Simulation summary

BaAsBr (Cc) by DFT (PBEsol) -> enthalpy of formation -1.05 eV per atom
platinum(IV) selenide (PtSe2) (Pa-3, #205) by DFT (PBEsol) -> enthalpy of formation -0.24 eV per atom
C49 zirconium disilicide by DFT (LDA) (remark: doubtful: it includes the strain energy of another functional's geometry) -> enthalpy of formation -0.76 eV per atom [expt.: formation enthalpy -159.4 kJ/mol, or -0.5507 eV/atom (orthorhombic, 298 K)]
3R-zirconium(II) chloride by PBE+D3(BJ) -> enthalpy of formation -1.84 eV per atom [expt.: ZrCl2 (phase not stated): formation enthalpy -502 kJ/mol (298.15 K)]
tetragonal lanthanum carbide by DFT (PBE) -> enthalpy of formation -0.25 eV per atom [expt.: formation enthalpy -17 kcal/mol (298 K)]
ordered GeS0.5Se0.5 (Pmn2_1, #31) by SCAN (remark: doubtful: it includes the strain energy of another functional's geometry) -> enthalpy of formation -0.22 eV per atom
BiSb3Se6, sheet by DFT (PBE) (remark: doubtful: it includes the strain energy of another functional's geometry) -> enthalpy of formation -0.27 eV per atom
NbHf5C6 (C2/m, #12) by PW91 (remark: doubtful: it includes the strain energy of another functional's geometry) -> enthalpy of formation -1.01 eV per atom
arsenic(III) selenide (As2Se3) (C2/m, #12) by DFT (LDA) (remark: doubtful: it includes the strain energy of another functional's geometry) -> enthalpy of formation -0.12 eV per atom [expt.: As2Se3 (phase not stated): formation enthalpy -24.5 kcal/mol (298 K)]
ilmenite potassium metaantimonate by MACE-MPA-0 (machine-learned potential) -> enthalpy of formation -1.79 eV per atom
Hf2TaTiSi8 (Pm) by DFT (PBE) (remark: doubtful: it includes the strain energy of another functional's geometry) -> enthalpy of formation -0.47 eV per atom
GeSiN2O (Cm, #8) by DFT (PBEsol) -> enthalpy of formation -1.22 eV per atom